When Nb0.8Ca0.2O2.2 on top of GaN is calculated with dielectric-dependent PBE0 (remark: a learned potential made the glass), the calculated electronic band gap of the insulating layer is 5.55 eV.